First-principles data

Within GGA-PBEsol, randomly placed Al vacancies in Ni2Al3 in P-3m1 (12.0 per 100 lattice sites, or 20% of the Al sites) (remark: the lattice partly rebuilt itself on relaxing; a cell changed shape, which a film might not allow) is found to have a typical nearest-neighbour Ni–Ni separation of 2.53 Å, a typical nearest-neighbor distance from Ni to Al of 2.38 Å and a typical nearest-neighbour Al–Al separation of 2.69 Å.